DFT results

## β-Si$_{3}$N$_{4}$(0001) terminated with 6.0 NH$_{2}$ and 6.0 NH groups per nm², reaction N-H* + Hf(NMe2)4 → N-Hf(NMe2)3* + HNMe2 (first ligand exchange), 1.50 nm² cell
r2SCAN+rVV10 results
TS distance between the H and N atoms that become bonded: 1.28 Å
TS distance between the Hf and N atoms that become bonded: 2.43 Å
d(N–H) at the TS (bond cleaved): 1.33 Å
d(Hf–N) at the TS (bond cleaved): 2.23 Å
lower bound on the magnitude of the imaginary frequency at the transition state: 1218 1/cm

## pristine TiN(100), reaction SiMe(NMe2)3 → C7H20N3Si* + H* (by C-H scission, with the H going to the surface's N; SiMe(NMe2)3 = tris(dimethylamino)(methyl)silane), 1.16 nm² cell
r2SCAN+rVV10 results
H–N separation at the saddle point for the bond that forms: 1.19 Å
d$_{TS}$(C–H) of the bond cleaved in the reaction: 1.54 Å
lower bound on ν$_{imag}$ of the transition state: 718 1/cm

## a-SiO$_{2}$ with 4.1 OH/nm², reaction O-H* + O-Mo(NtBu)2(NMe2)* → (O)2Mo(NtBu)2* + HNMe2 (later ligand exchange; following O-H* + Mo(NtBu)2(NMe2)2 → O-Mo(NtBu)2(NMe2)* + HNMe2; the grafted Mo is bonded to one O of the surface), 1.45 nm² cell
r2SCAN+rVV10 results
remark: one patch of a glass that a learned potential made
TS distance between the H and N atoms that become bonded: 1.11 Å
TS distance between the Mo and O atoms that become bonded: 3.03 Å
d(O–H) at the TS (bond cleaved): 1.43 Å
d(Mo–N) at the TS (bond cleaved): 2.13 Å
lower bound on the magnitude of the imaginary frequency at the transition state: 62 1/cm

## hydroxyl-covered α-Al$_{2}$O$_{3}$(0001) surface bearing 15.3 bridging OH groups nm⁻², reaction O-H* + SiMe3(NC4H8) → O-SiMe3* + pyrrolidine (first ligand exchange), 1.37 nm² cell
r2SCAN+rVV10 results
TS distance between the H and N atoms that become bonded: 1.03 Å
TS distance between the Si and O atoms that become bonded: 1.87 Å
d(O–H) at the TS (bond cleaved): 2.20 Å
d(Si–N) at the TS (bond cleaved): 1.95 Å
lower bound on the magnitude of the imaginary frequency at the transition state: 32 1/cm

## otherwise clean GaN(11-20), reaction NH2* → NH* + H* (decomposition of an adsorbed fragment; the group's H moves to a surface N atom that is three or more bonds from its site, and its N atom bonds to a surface Ga atom that is two bonds from its site) at two bonded surface atoms (Ga-NH2 and N-H), 1.14 nm² cell
r2SCAN+rVV10 results
TS distance between the H and N atoms that become bonded: 1.15 Å
TS distance between the N and Ga atoms that become bonded: 2.26 Å
d(N–H) at the TS (bond cleaved): 1.49 Å
lower bound on the magnitude of the imaginary frequency at the transition state: 702 1/cm

## a-InGaZnO$_{4}$ with 6.9 OH/nm², reaction O-H* + O-Zr(NEtMe)3* → (O)2Zr(NEtMe)2* + HNEtMe (later ligand exchange; following O-H* + Zr(NEtMe)4 → O-Zr(NEtMe)3* + HNEtMe; the grafted Zr is bonded to one O and one OH of the surface), 1.16 nm² cell
r2SCAN+rVV10 results
remark: one patch of a glass that a learned potential made; the saddle covers only a later part of the step; the saddle may be that of another motion
TS distance between the H and N atoms that become bonded: 1.04 Å
TS distance between the Zr and O atoms that become bonded: 3.15 Å
d(O–H) at the TS (bond cleaved): 1.77 Å
d(Zr–N) at the TS (bond cleaved): 2.37 Å
lower bound on the magnitude of the imaginary frequency at the transition state: 39 1/cm